Calculations on ordered In0.5Al0.5As0.5P0.5 (11-20) in P3m1, trigonal (d_slab = 8.2 Å) with DFT (LDA) yield an electron affinity χ of 4.06 eV.

With DFT (PBE), we obtain for a neutral selenium antisite on the mercury site in Cd2HgS2Se in P3m1, trigonal (+1.6% biaxial strain in the (0001) plane of the ordered structure, 24-atom supercell, referenced to the pure elements) a ΔEf of 1.64 eV.

Calculations on ordered GeS0.2Se0.2Te0.6 (010) in Cm, monoclinic (d_slab = 8.2 Å) with DFT (LDA) yield a calculated band gap Eg of 0.87 eV.

With PET-OMAD-S (machine-learned potential), we obtain for ordered In0.4Al0.6P0.4As0.6 in R3m, rhombohedral a C44 of 28.24 GPa.

Calculations on a neutral lead vacancy in CdPbSSe in R3m, rhombohedral (28 atoms per supercell, pure elements as reference) with optB88-vdW (remark: doubtful: it includes the strain energy of another functional's geometry) yield a ΔEf of 2.46 eV.

With DFT (LDA), we obtain for NiPtSi2 in P4mm, tetragonal a N(E) within ~0.2 eV of EF of 0.270 states/eV per atom and a mean carrier speed at the Fermi energy of 5.595 10⁵ m/s.

With GFN1-xTB (tight binding), we obtain for Se substituting for S (next to 3 Mo) in TiMoS4 in P-6m2 (1 in 16) (remark: doubtful: it relaxed to a cell whose proportions differ from the given one's by over 8%) a N(E) within ~0.4 eV of EF of 0.415 states/eV per atom.

With DFT (PBE), we obtain for O8Sn3Ti in R-3, rhombohedral an electron effective mass of 0.27 mₑ.

Calculations on a sheet of BiSb3S3Te3 in Cm (2 layers) with PBE+D3(BJ) yield an average nearest-neighbour interatomic distance of 2.689 Å, a separation of the outermost nuclei along the surface normal of 16.69 Å and a mean spacing of neighbouring layers of 9.372 Å.

Calculations on C5Nb4 in I4/m, tetragonal with DFT (PBE) yield a N(E) within ~0.4 eV of EF of 0.404 states/eV per atom.

With PET-MAD-S 1.6 (machine-learned potential), we obtain for ordered Sn0.25Si0.75 (010) in Fmm2, orthorhombic (14.5 Å layer with hydrogen surface passivation) a surface energy γ relative to the bulk crystal and gas-phase H2 of 0.383 J m-2.

Calculations on Hf2MgO5 (001) in Cmcm, orthorhombic (d_slab = 10.5 Å) with HSEsol yield an ionization energy of 6.61 eV.

With DFT (PBE), we obtain for a 2D sheet of ordered GaSe0.5S0.5 a calculated largest spacing between adjacent energy levels near the Fermi level of 1.775 eV and a calculated energy of the lowest unoccupied state relative to the highest occupied state of 1.775 eV.

Calculations on N2OSi2 (010) in Cmc21, orthorhombic (d_slab = 5.5 Å) with DFT (PBE) yield a γ_surf of 2.00 J m-2.

In the lab, BiITe (P3m1) shows an optical gap of 0.46 eV (E parallel to c, possibly direct transition). Calculations on BiITe in P3m1, trigonal with PBE+D4 yield a calculated band gap Eg of 1.13 eV.

With DFT (r2SCAN), we obtain for MoCo in P4/mmm a mean carrier speed at the Fermi energy of 6.101 10⁵ m/s.